Computed values

Bi2Ge2S7 [P1] by DFT-HSE06 → calculated minimum direct band gap 2.75 eV, calculated SOC-corrected band gap 2.27 eV